Calculations on the reaction SiI2OCH(CH2N(CH3)2)(CH3)* → dmap* + SiI2* on Si-terminated NiSi2(111) (dmap: 1-dimethylamino-2-propoxide) with harmonic transition-state theory on optB88-vdW//rev-vdW-DF2 (remark: the same calculation in rev-vdW-DF2 missed its lab check on barriers; the saddle has no imaginary mode on a rigid slab; a reactant or product has no intact minimum) yield a lg(k$_{fwd}$/s⁻¹) at 200 °C of 4.9, a lg(k$_{fwd}$/s⁻¹) at 300 °C of 6.2 and a lg(k$_{fwd}$/s⁻¹) at 400 °C of 7.2.